Formula	Space group	Theory	Intrinsic ferroelectric switching field Esw [MV/cm]
Bi2NiTiO6	R3	a switching path (energies and Berry phases in r2SCAN+U)	20.4
Tl3FeF6	#225	a symmetry test for polarity (on r2SCAN+U's structure)	0.0